Computed values

## CoFe2 [P-3m1], biaxially strained by -2.4% in the (0001) plane
PBEsol results
net moment: 2.23 μB/atom

## Ca2AsI [P3m1], applied [0001]–[1-100] shear of +2.25%
r2SCAN results
remark: doubtful
hole mass (harmonic mean over directions): 1.085 m_e

## BiScSrBaO6 [R3]
LAK results
calculated smallest direct gap: 2.331 eV

## Pt9Pd3Sc2Mg2 [Fmm2]
PBEsol results
density of states within about 0.4 eV of the Fermi level: 0.759 states/eV per atom
energy relative to the I4/mmm order: 0.980 meV/atom

## Al7InAs7P [Cm]
r2SCAN results
remark: doubtful
mean electron mass: 0.33 m_e

## Al3RhRu2 [P4/mmm]
BEEF-vdW results
density of states within about 0.2 eV of the Fermi level: 0.630 states/eV per atom

## Ca4S3 [R-3m]
r2SCAN results
bulk modulus: 47 GPa

## Tl3AsO4 [P-43n]
r2SCAN results
energy of formation: -1.13 eV/atom